compound  symmetry  method  result
MgCrF5  C2/c, no. 15  r2SCAN+U  electron density of states mass 5.4 m_e; effective density of conduction states at 300 K 3.1e+20 per cm³; distance to the next conduction band of its spin 0.72 eV; distance to the conduction bottom of the other spin 1.16 eV; hole mass 7.2 m_e; hole density of states mass 4.2 m_e
Sr2Sb2O5  Pnma, no. 62  r2SCAN  volume 18.3 Å³ per atom
Zr6C4P  Cmcm, no. 63  r2SCAN  energy of formation -1.10 eV per atom
TaNb3W4  Pmmm, no. 47  r2SCAN  resistivity times mean free path along worst axis 8.33 ×10⁻¹⁶ Ω m²